Simulation summary

compound  symmetry  case  functional  remark  highest phonon wavenumber at q = 0 (without LO–TO splitting) [cm^-1]
CdGa4Sb4Te  R3m  on the lattice of CdGa4Bi4Te  GGA-PBEsol  without LO-TO splitting  193